{"compound": "single O atom inserted into amorphous W64B20N16", "system": "not ZPE-corrected, mean across cells", "method": "DFT-r2SCAN", "remark": "not checked against measurements; a most stable site has a host atom moved to another place, and a lower one may have been missed; an unconverged hop may be higher; for H in metallic glasses such barriers are mostly above the measured ones; a learned potential made the glass", "diffusion activation energy ED [eV]": 2.32}
{"compound": "single O atom inserted into amorphous Ru50Zr50", "system": "one cell, highest-energy saddle of the lowest-barrier percolating path, nearby atoms: Zr 2.04 Å, Zr 2.04 Å, Ru 2.06 Å, ZPE omitted", "method": "PBEsol on rescaled r2SCAN geometries", "remark": "not checked against measurements; a most stable site has a host atom moved to another place, and a lower one may have been missed; for H in metallic glasses such barriers are mostly above the measured ones; a learned potential made the glass", "diffusion activation energy ED [eV]": 2.45}
{"compound": "single Cl atom inserted into amorphous TiN", "system": "not ZPE-corrected, mean across cells", "method": "PBEsol on rescaled r2SCAN geometries", "remark": "not checked against measurements; the glass itself settled at a site, which makes this unsure; a most stable site has a host atom moved to another place, and a lower one may have been missed; one hop may have a higher saddle; an unconverged hop may be higher; a site's energy may be too low, if the glass itself settled; the chain of hops may not join up in DFT; for H in metallic glasses such barriers are mostly above the measured ones; a learned potential made the glass", "diffusion activation energy ED [eV]": 4.05}
{"compound": "single F atom inserted into amorphous Ru72B28", "system": "in one cell, at the highest saddle of the easiest endless path, with nearby atoms B 1.89, Ru 2.11, Ru 2.22, Ru 2.27, Ru 2.28 Å away, without zero-point energy", "method": "PBEsol on rescaled r2SCAN geometries", "remark": "not checked against measurements; a most stable site has a host atom moved to another place, and a lower one may have been missed; for H in metallic glasses such barriers are mostly above the measured ones; a learned potential made the glass", "diffusion activation energy ED [eV]": 2.38}